Calculated properties

PET-OMAD-S (machine-learned potential) gives LiBi [P4/mmm] an incompressibility of 38 GPa.

PBEsol predicts that zinc(II) selenide (ZnSe) (+2% biaxial strain parallel to (001)) has an incompressibility of 61 GPa. Experimentally, unstrained ZnSe (F-43m) has a bulk modulus of 62.5 GPa.

PET-OMAD-S (machine-learned potential) predicts that LaSc3As4 [Pm-3m] has an incompressibility of 67 GPa.

PBEsol predicts that WV2 [Fd-3m] has an incompressibility of 251 GPa.